{"compound": "Ti₂ZnAl", "space_group": "P4/mmm", "method": "linear response in r²SCAN", "electron-phonon mass enhancement parameter λ at the r2SCAN level": 0.39}
{"compound": "PbNbS₂", "space_group": "P6̄m2", "method": "linear response in r²SCAN", "electron-phonon mass enhancement parameter λ at the r2SCAN level": 0.36}